Simulation summary

- K2CuAuCl6 (I4/mmm), +1.5% biaxial strain in the (001) plane: DFT (r2SCAN) energy relative to the unstrained cell 1.469 meV/atom, mean in-plane stress, positive in tension 0.733 GPa
- InB6N4As3 (Imm2), -1.6% biaxial strain in the (010) plane: PET-OMAD-S (machine-learned potential) energy relative to the unstrained cell 6.732 meV/atom, mean in-plane stress, positive in tension -6.744 GPa